Calculated properties

formula & symmetry & method & result \\
\hline
tetragonal HfVTa$_{2}$Ge$_{2}$ & I4mm, #107 & HSE06 & calculated energy gap 0.00 eV \\
NbV3O8 & Pm & LDA & density of states N(E) averaged over approximately E$_{F}$ ± 0.4 eV 0.515 states/eV per atom; spin polarisation near the Fermi level 89.01 %; largest on-site spin moment 1.357 μ_B \\